{"formula": "SrNi2Si", "sg": "Pmmn", "xc": "r²SCAN", "reflectance at a wavelength of 450 nm [%]": 46, "reflectance at a wavelength of 550 nm [%]": 54, "reflectance at a wavelength of 633 nm [%]": 58, "reflectance at a wavelength of 650 nm [%]": 59}